crystal, symmetry, system, method, ⁶⁹Ga nuclear quadrupole coupling eQV_zz/h [MHz], integrated spin magnetization in the atom's Voronoi volume [electrons]
wurtzite GaN, P63mc, "interstitial N adjacent to a substitutional Mn impurity at the Ga site, charge -1, spin 2, about Cs symmetry, nucleus: Ga with 4 N at 1.85 to 1.94 Å, 3.36 Å from the atom with the most spin, mean of 2 alike", PBEsol on HSE06 geometries, -14.7, 0.007
monoclinic Ga2O3, -, "substitutional Zn impurity at the Ga site adjacent to a substitutional Al impurity at the Ga site, charge 0, spin 1/2, on the Ga site with 4 O at a mean 1.84 Å and the Ga site with 6 O at a mean 2.00 Å, about C1 symmetry, nucleus: Ga with 4 O at 1.83 to 1.87 Å, 3.26 Å from the atom with the most spin", PBEsol on HSE06 geometries, 18.5, -0.001